First-principles data

Q: What does DD-r2SCAN give for Zn_{Ga}-V_{As} in ZB GaAs (net spin 1 μB at charge +1 and 0 μB at charge 0, in a metastable form at charge 0) (remark: one charge is never the lowest (negative U); one vibration describes it poorly; from an extrapolated curve; such barriers missed their lab check, and real ones can be far lower)?
A: The Marcus barrier for hole capture in charge state 0 is 0.11 eV.

Task: estimate the PBEsol on r2SCAN geometries result for Os migration by the vacancy mechanism in Ni3Si in Pm-3m (on Ni's site, paired with a vacancy of Ni) (remark: not checked against measurements; activation energies built on it missed their lab check).
Answer: Em (3D) 1.38 eV and energy of the highest solute–vacancy exchange transition state above the lowest-energy solute–vacancy pair 1.38 eV

Task: estimate the PBEsol (partly with r2SCAN force constants) + T-matrix and Boltzmann transport result for the Co_{Si} defect in 3C-SiC in F4̄3m, no. 216 (neutral, 1 unpaired electron, 1e20 defects/cm³) (remark: the same calculation in r2SCAN missed its lab check; leaves out scattering by the defect's spin or reorientation; rough, as its spin state depends on the k-points; rough, as an atom is too loosely held to be harmonic).
Answer: κL at 200 K 89.9 W/m-K, κL at 400 K 80.5 W/m-K and κL at 600 K 66.0 W/m-K

Task: estimate the LAK on r2SCAN geometries result for MgZnO2 (Pmc21) with Nb on 6.25% of the Zn sites (1.3×10²¹ cm⁻³) (ordered alloy, periodic array of neutral dopants, at the undoped r2SCAN lattice, no spin-orbit coupling) (remark: not checked against measurements).
Answer: niobium character of the conduction band edge 1.9 % and difference in conduction band edge energy between spin channels (minority minus majority) 0.046 eV

Task: estimate the HISS result for defect complex of C_O and H near the interface of amorphous HfO₂ on amorphous InGaZnO₄ (0.9 Å into the amorphous InGaZnO4 from interface 1) (remark: one site in one model; a metastable level in HSE06; the glass itself may hold the carrier; includes a wider rearrangement of the stack; the same calculation in HSE06 missed its lab check).
Answer: thermodynamic charge-state transition energy (+2/+1) measured from the valence band top of amorphous InGaZnO₄ 3.40 eV and thermodynamic charge-state transition energy (0/-1) measured from the valence band top of amorphous InGaZnO₄ 3.36 eV

Task: estimate the HSE06 ΔSCF on r2SCAN geometries result for As_{Ge}-S_{Ge} in diamond-cubic Ge in Fd3̄m, no. 227 (at the measured lattice, charge +1, atom: As with 3 Ge at 2.45 Å, part of the defect) (remark: such values missed their lab check; one k-point can split like atoms by about 0.3 eV).
Answer: ΔEB(As 3d) relative to As_Ge (q = +1) -0.94 eV

Task: estimate the r2SCAN result for an Ni atom inserted into amorphous La₂O₃ (charge 0, mean over cells' lowest sites) (remark: this method missed its lab check; a learned potential made the glass; charge or spin leaves the guest in some cells).
Answer: dNN of Ni 1.85 Å

Q: What does r2SCAN give for ZrN in Fm3̄m, no. 225 (in tension along [211], other stresses relaxed)?
A: The lowest phonon frequency at 15% tensile strain (small-supercell wavevectors, translational modes excluded, negative if imaginary) is 1.66 THz.

Task: estimate the r2SCAN result for a Ga atom (bonded to 4 O; 3.56 Å from the defect) at an O vacancy holding one H (charge +1; as H on metal; the missing O was bonded to 2 Ga and 1 Zn; nearest metals Ga at 1.6 Å, Zn at 2.4 Å, Ga at 2.4 Å, Ga at 3.1 Å and Ga at 3.1 Å) in amorphous gallium-zinc oxide (2:1 Ga:Zn) (remark: such values missed their lab check; a learned potential made the glass).
Answer: ⁷¹Ga quadrupolar coupling constant C_Q 25.7 MHz and electric-field-gradient (EFG) asymmetry η 0.76

Q: What does r2SCAN give for the (100) face of AlFe in Pm3̄m, no. 221 (17.0 Å slab, cut between atomic planes 1.42 Å apart, with Fe outermost on one side and Al on the other, reconstructed in a cell of 5.68 × 5.68 Å, on the side cut with Al outermost, for the outermost Al atom) (remark: a lower, probably false magnetic state was set aside)?
A: The partial charge from Bader analysis is 1.51 e and the closest Al-Fe contact is 2.345 Å.

Q: What does r2SCAN give for an O atom (bonded to 3 Ga; 2.83 Å from the defect) at an O vacancy holding two H (charge +2; as one H on metal and a hydroxyl; the missing O was bonded to 3 Ga; nearest metals Ga at 1.7 Å, Ga at 2.1 Å, Ga at 2.9 Å, Ga at 3.3 Å and Ga at 3.4 Å) in Ga₂O₃ with an amorphous structure (remark: such values missed their lab check; a learned potential made the glass)?
A: The ¹⁷O NMR quadrupolar coupling parameter C_Q is 5.79 MHz and the electric-field-gradient (EFG) asymmetry η is 0.43.

Task: estimate the HSE06 on r2SCAN geometries result for a Zn atom (bonded to 4 O at 1.88 to 1.97 Å) in amorphous Ga-Zn oxide (Ga:Zn = 1:2) (defect-free, quenched sample 6) (remark: such values missed their lab check; a learned potential made the glass).
Answer: C_Q (e²qQ/h) of ⁶⁷Zn 16.3 MHz

Q: What does RPBE on rescaled r2SCAN geometries give for a freestanding 0.68 nm thick membrane with (112) surface orientation, made of NbAs in I4₁md, no. 109 (6 atomic layers, unlike faces with the top one Nb-terminated, with 3.2 F atoms/nm² adsorbed in an ordered layer on the top face) (remark: functionals differ widely on its moments)?
A: The maximum atomic magnetic moment is 0.64 μB, the lowest site magnetic moment (largest moment taken as positive) is -0.02 μB and the net magnetic moment per 13-atom cell (sum of atomic moments) is 2.05 μB.

Task: estimate the LAK on r2SCAN geometries result for GaN:Bi (P63mc, [Bi] = 1.2×10²¹ cm⁻³, 2.78% of N sites) (periodic array of neutral dopants, at the undoped r2SCAN lattice, no spin-orbit coupling) (remark: not checked against measurements).
Answer: conduction band velocity normalized to the undoped band's at the level one electron per dopant would reach (corrected for the dopant array's band folding) 0.98, unfolded conduction band (CB) weight at the Fermi level for an electron density equal to the dopant density 87 %, Bi-projected weight of the conduction band at the EF expected for one electron per dopant 0.9 % and contribution of the replaced host atom to the conduction band before doping, at the Fermi level for one electron per dopant 1.7 %

Q: What does rev-vdW-DF2 give for the band of the antisymmetric Mo-Cl stretch of Cl bonded to Ir and Mo (one mode per cell) at the reacting site after the step MoOCl4 → MoOCl3* + Cl* on uncovered (111) face of iridium (1.0 nm² cell) (remark: such values missed their lab check in r2SCAN+rVV10; the product may have lower forms)?
A: The harmonic frequency is 304 cm^-1.

Q: What does ωB97M-V//ωB97X-D3(BJ) give for the gas-phase dissociation Zr(SiMe3)(OMe)3⁻ → Zr(SiMe3)(OMe)2⁻ + OCH3 (remark: not checked against measurements; a ground state's spin is unsure; the ion is at best metastable; a dipole-bound anion wouldn't show in this basis)?
A: The E_diss at 0 K is 4.61 eV.

Task: estimate the harmonic transition-state theory on r2SCAN+rVV10//rev-vdW-DF2 result for the reaction Ni(CH2CHCH2)* → Ni* + CH2CHCH2* on Ni/Si-terminated NiSi(010) (axes b < a < c) (remark: the same calculation in rev-vdW-DF2 missed its lab check on barriers; only an estimate, as no saddle converged).
Answer: log₁₀ of the forward rate constant kf (s⁻¹) at 200 °C 4.0, log₁₀ of the forward rate constant kf (s⁻¹) at 300 °C 5.6, log₁₀ of the forward rate constant kf (s⁻¹) at 400 °C 6.8 and log10 of the reverse reaction rate per site in s⁻¹ at unit coverages and 300 °C 5.0

Task: estimate the rev-vdW-DF2//r2SCAN+rVV10 result for the reaction Li(tfac)* → Li vacancy + Li(tfac)(g) (tfac = trifluoroacetylacetonate) at a top Li atom (originally bonded to 5 F) on LiF(100) facet (1.18 nm² cell) (remark: not checked against measurements).
Answer: energy cost of releasing the etch product from the surface into the gas phase 2.10 eV

Task: estimate the LC-ωPBE-D3(BJ)/SMD//B3LYP-D4 with no outer waters result for the aqueous equilibrium [Au(C2H8NO)(OH)(H2O)2]³⁺ + C2H7NO ⇌ [Au(C2H7NO)2(H2O)]³⁺ + 2 H2O (ligand, in any protonation state: ethanolamine) (remark: the same calculation in ωB97M-V/SMD missed its lab check; the method's mean absolute error on like measurements is 10.4 log units; a structure keeps a stray imaginary mode).
Answer: log₁₀ K_bind (25 °C) 21.2

Q: What does HSE06 give for Y on Al's site next to interstitial H in alpha-Al2O3 in R-3c (charge 0, spin 1/2, about C1 symmetry, nucleus: O with 3 Al at 1.87 to 1.94 Å, 1 H at 2.03 Å and 1 Y at 2.29 Å, 2.03 Å from the atom with the most spin) (remark: this charge is never the stable one)?
A: The ¹⁷O A_iso is -47.1 MHz, the anisotropic part b of the ¹⁷O hyperfine interaction (A∥ = a_iso + 2b) is -11.9 MHz, the ¹⁷O CQ is 2.91 MHz, the EFG asymmetry (Vxx − Vyy)/Vzz is 0.74, the net spin within the atom's Voronoi cell is 0.065 electrons and the atomic s spin population ρs (PAW sphere) is 0.006 electrons.

Task: estimate the HSE06 ΔSCF on r2SCAN+rVV10 geometries result for a C atom (in C2H5; bonded to 3 H and C) of reacted C2H6 (split into C2H5 (on Si) and H (on N)) on bare β-Si₃N₄ (0001) surface (coverage 0.67 per nm²) (remark: not checked against measurements; the surface is metastable, as it has a lower form; other products may be lower).
Answer: C 1s binding energy minus that of C bonded to 3 H and C in gaseous C₂H₆ -0.83 eV

Task: estimate the PBE0-D3(BJ)//ωB97X-D3(BJ) result for the gas-phase ion-pair formation e⁻ + SiEt(NMe2)2 → SiEt(NMe2)⁻ + NMe2⁺ (rearranged) + e⁻ (remark: not checked against measurements).
Answer: 0 K thermochemical limit for the reaction 8.16 eV

Task: estimate the PBE0-D3(BJ)//ωB97X-D3(BJ) result for the product complex of the gas-phase protolysis Mo((CH3)3CN)2(N(CH3)2)2 + H2O2 → Mo((CH3)3CN)2(N(CH3)2)(OOH) + HN(CH3)2 (singlet) (remark: not checked against measurements).
Answer: relative enthalpy ΔH at 298 K (isolated reactants taken as zero) -89.2 kJ/mol

Task: estimate the r2SCAN result for the V_N + 2F defect close to the interface of Si₃N₄ on the polar faces of GaN (1.2 Å into the amorphous Si3N4 from interface 1, the Ga face, (0001), of GaN against Si3N4) (remark: one site in one model; not checked against measurements).
Answer: energy change upon passivation, with atoms supplied by or released as F₂ molecules and the Fermi energy at the center of the GaN bandgap (negative when exothermic) -8.80 eV and passivation reaction energy (negative if exothermic) from 2 HF, releasing H2 (Fermi level at mid-gap of GaN) -3.17 eV